Computed values

Calculations on AuLaSb (P63/mmc, hexagonal) with r2SCAN+rVV10 yield an energy of formation of -1.11 eV per atom.
With HSE06, we obtain for ordered Ga0.5Al0.5Sb (I-42d, tetragonal) a calculated band gap of 1.42 eV.
Calculations on an interstitial H atom in PbPtCa2 (P4/mmm, tetragonal) with r²SCAN yield a binding energy of one added H atom of 0.51 eV, a volume that one added H atom takes up of 1.9 Å³ and a change of the cell's net moment with one H atom added of 0.00 μB.
Calculations on vacancy-ordered double perovskite HfCs2Cl6 (gap: HSE06) with the Bethe-Salpeter equation (on r2SCAN's bands) yield a binding energy of the lowest singlet exciton by the Bethe-Salpeter equation of 1.937 eV, a height of the first bright exciton above the lowest singlet of 368 meV, a total oscillator strength of the first bright exciton of 1.66 per nm³, a best-polarised oscillator strength of the first bright exciton of 1.7 per nm³ and a height of the lowest singlet exciton above the lowest triplet of 231.3 meV.
With r²SCAN, we obtain for the IrLaSi2 (100) surface (Cmcm, orthorhombic) a work function of 3.90 eV.
With r2SCAN+rVV10, we obtain for TaNaO2 (P63/mmc, hexagonal) a density of 9.15 g/cm³, an energy above competing phases of -1 meV/atom and a cohesive energy of 6.26 eV/atom.
With r2SCAN+rVV10, we obtain for InLuBaO4 (Pnma, orthorhombic) a density of 8.10 g/cm³, an energy above competing phases of 4 meV/atom and a cohesive energy of 5.92 eV/atom.
Calculations on the PaON (101) surface (P4/nmm, tetragonal) with HSE06, with the vacuum from r2SCAN+rVV10 yield an ionisation energy by HSE06 of 5.80 eV and an electron affinity by HSE06 at the most stable face of 2.89 eV.